{"compound": "thermally activated (plasma-free) ALD of NiSi on NiSi(111) exposing both Ni and Si, half-cycles in the order Ni(CO)4, Si2H6", "system": "doses: 10 Pa for 2 s then 100 Pa for 10 s, with 5 s purges", "method": "a mean-field microkinetic model on RPBE//rev-vdW-DF2 (worse than guessing on published processes)", "remark": "this model missed its lab check; growth from the precursor alone may be false; the model has no sink for the precursor's carbon, so any that stays limits growth; no growth of NiSi; that may be false, as this functional puts deposition too far uphill", "net Ni loading per cycle at T = 100 °C [atoms/nm²]": 0.00, "net Si loading per cycle at T = 100 °C [atoms/nm²]": 0.00, "net Ni loading per cycle at T = 400 °C [atoms/nm²]": 0.00, "net Si loading per cycle at T = 400 °C [atoms/nm²]": 0.00}
{"compound": "polar Pca2₁ phase of HfO2 with 6.25 cat.% Ti", "system": "(001) film at -3% biaxial strain, one quasi-random Hf30Ti2O64 cell, single domain, axis 1 the long one and 3 along the polarization as counted from fluorite", "method": "LDA", "remark": "not checked against measurements", "C11 [GPa]": 519, "C22 [GPa]": 423, "C33 [GPa]": 453, "C23 [GPa]": 174, "C13 [GPa]": 169, "C12 [GPa]": 241}
{"compound": "the reaction chain-C6* → CCCCC* + C* on Si-terminated MnP-type RhSi(011) (axes b < a < c)", "system": "chain-C6: a chain of bare carbon atoms", "method": "rev-vdW-DF2", "remark": "this method missed its lab check", "activation energy from the adsorbed reactant [eV]": 2.15}
{"compound": "zincblende Si0.5Ge0.5", "space_group": "F-43m", "system": "point defect Pt(Si), an ordered alloy, net spin 2 μB at charge 0 and 1 μB at charge -1", "method": "DD-r2SCAN", "remark": "the same atoms are lower as another defect; the spin is unsure", "(0/-) CTL above the VBM [eV]": 0.68, "(0/-) CTL below the CBM [eV]": 0.42}
{"compound": "bare Mo(110)", "system": "tetrakis(dimethylamido)hafnium adsorbed, 1.12 nm² cell", "method": "r2SCAN+rVV10", "closest approach of the molecule's Hf to any surface Mo atom [Å]": 2.95, "closest approach of the molecule's N to any surface Mo atom [Å]": 2.30, "largest relative Hf–N bond length change (elongation) in the adsorbed molecule [%]": 7, "net Bader charge of the adsorbed molecule [e]": -0.42}
{"compound": "amorphous InGaZnO4", "system": "O atom (bonded to 1 In and 3 Zn; 3.35 Å from the defect) at interstitial H (charge +1; as a hydroxyl; nearest metals Zn at 2.3 Å, Zn at 2.6 Å, Zn at 2.6 Å, Zn at 2.7 Å and Ga at 2.8 Å)", "method": "LAK on r2SCAN geometries", "remark": "such values missed their lab check; a learned potential made the glass", "¹⁷O quadrupole coupling constant (C_Q) [MHz]": 3.26}
{"compound": "LaLuO3 in its perovskite form", "system": "(001) film at 0% biaxial strain, space group Pnma, pseudocubic axes a ≤ b, single domain at 0 K and fixed strain", "method": "r2SCAN+rVV10 with PBEsol's Born charges and ε∞", "remark": "not checked against measurements", "directionally averaged static relative permittivity ε_r": 29.1, "out-of-plane static κ": 27.5, "a-axis static dielectric constant": 27.4, "static dielectric constant along b": 32.4, "zero-frequency relative permittivity for E ∥ c": 27.5}
{"compound": "Gd-substituted Pbca ZrO2 (antipolar orthorhombic), Gd/(all cations) = 6.25%, compensating O vacancy site fraction = 1.56%", "system": "clamped to the polar phase's (001) plane at -1% biaxial strain, in its own lowest orientation, one quasi-random Zr30Gd2O63 cell", "method": "HSE06 on r2SCAN+rVV10 geometries", "remark": "not checked against measurements; 4f levels left out", "theoretical band-gap energy (counting any defect levels) [eV]": 4.9}
{"compound": "Pd2Si", "space_group": "P-62m", "system": "0.2 at.% excess Pd", "method": "PBEsol + transition-state theory with r2SCAN vibrations", "remark": "the same calculation in r2SCAN missed its lab check on diffusion in compounds; the vibrations may not be converged with the k-points; may not be converged with the cell's size; the crystal distorts easily, so it may depend on the cell; may be far off, as the crystal is nearly unstable; a lower path may exist", "log10[D_f.u. (cm² s⁻¹)] for net mass transport, not tracer diffusion, at 100 °C, ∥ c": -14.7, "log10[D_f.u. (cm² s⁻¹)] for net mass transport, not tracer diffusion, at 300 °C, ∥ c": -11.5, "log10[D_f.u. (cm² s⁻¹)] for net mass transport, not tracer diffusion, at 400 °C, ∥ c": -10.7}
{"compound": "free pair of neutral vanadium and indium atoms", "system": "lowest electronic state found, classical scattering by the repulsive part of the potential, by centre-of-mass energy", "method": "scalar-relativistic r2SCAN", "remark": "not checked against measurements", "momentum transfer cross-section σ_mt at a collision energy of 100 eV [Å²]": 4.47, "momentum transfer cross-section σ_mt at a collision energy of 300 eV [Å²]": 2.67, "momentum transfer cross-section σ_mt at a collision energy of 1000 eV [Å²]": 1.42, "momentum transfer cross-section σ_mt at a collision energy of 3000 eV [Å²]": 0.738}
{"compound": "a free-standing (011) film of 6 cation layers cut from polar orthorhombic (Pca21) Hf0.5Zr0.5O2", "system": "polar axis c, Hf and Zr in alternate planes, with 3 H2O taken up on each face and 1 × (H⁺ taken off on the positive face and H⁺ added on the negative face) per 37 Å² cell", "method": "PBEsol on r2SCAN+rVV10 geometries", "remark": "not checked against measurements", "γ_surf (mean of both faces, relative to the crystal and free H2O at 0 K) [J/m2]": -0.2, "E − E_ref (ref.: bulk monoclinic P21/c with isolated H2O at 0 K) [meV per cation]": -38.3, "energy of the uncleaved crystal above the bulk monoclinic phase (space group P21/c) [meV per cation]": 55.2, "ΔE per cell for H2O uptake by the bare film (ΔE < 0 is favorable) [eV]": -9.313}
{"compound": "the reaction CHOH* → COH* + H* on Ni(111)", "method": "harmonic transition-state theory on RPBE//rev-vdW-DF2", "log₁₀ of the forward rate constant k_f (s⁻¹) at 200 °C": 12.5, "log₁₀ of the forward rate constant k_f (s⁻¹) at 300 °C": 12.6, "log₁₀ of the forward rate constant k_f (s⁻¹) at 400 °C": 12.7, "log10 of the reverse reaction rate per site in s⁻¹ at unit coverages and 300 °C": 5.6}
{"compound": "aqueous cleavage of the Ge-S bond of Ge(OH)3-SGeH3 (a cluster model of sulfur-passivated germanium) by HF", "system": "3 further explicit waters, etchant at 1 mol/L, associative path", "method": "r2SCAN-D4/SMD//B3LYP-D4", "remark": "this method missed its lab check", "Gibbs free energy of the reactant complex relative to the separated reactants at 25 °C [kJ mol⁻¹]": 18.2, "Gibbs free energy of the first transition state (Ge-F bond formation) relative to the separated reactants at 25 °C [kJ mol⁻¹]": 57.2, "ΔG_IM relative to the sum of the isolated reactants (adduct intermediate, T = 25 °C) [kJ mol⁻¹]": 9.4, "ΔG‡ of TS2 (Ge–S scission with 2 H transfers, 25 °C) measured from the separated reactants [kJ mol⁻¹]": 63.9, "relative Gibbs energy of the post-reaction complex (25 °C, separated reactants as zero) [kJ mol⁻¹]": 30.0}
{"compound": "tetragonal (P42/nmc) ZrO2 with Y on 12.5% of the cation sites and compensating vacancies on 3.12% of the O sites, with the dopants clustered on neighbouring sites", "system": "stress-free, Zr28Y4O62 cell", "method": "HSE06 on r2SCAN+rVV10 geometries", "remark": "not checked against measurements", "theoretical band-gap energy (counting any defect levels) [eV]": 5.3}
{"compound": "polar orthorhombic Hf0.5Zr0.5O2 (space group 29) with cation-site Ba at 3.12% and compensating O vacancies on 1.56% of the O sublattice", "system": "stress-free, one quasi-random Zr16Hf15BaO63 cell", "method": "LDA", "remark": "not checked against measurements", "⟨ε_∞⟩": 5.31}
{"compound": "amorphous In-Ga-Zn-O (In:Ga:Zn = 2:1:1)", "system": "In atom (bonded to 5 O at 2.01 to 2.45 Å), defect-free, quenched sample 3", "method": "LAK on r2SCAN geometries", "remark": "such values missed their lab check, which had only other elements; a learned potential made the glass", "nuclear quadrupole interaction constant C_Q(¹¹⁵In) [MHz]": -400}